formula, symmetry, case, theory, remark, result
TiMoRu2, "P4/mmm, #123", +1.6% biaxial strain in the (100) plane, r2SCAN, -, unit cell dimension c 6.652 Å; D_calc 9.675 g/cm3; average nearest-neighbor distance ⟨dNN⟩ 2.655 Å; minimum first-shell distance around Ti 2.620 Å; distance from titanium to the furthest atom in its first coordination sphere 2.620 Å; strain component in the direction normal to (100) -1.180 %
Sr2CN2Cl2, P-3m1, -, HSE06, doubtful: two programs disagree under PBEsol, unit cell dimension c 11.32 Å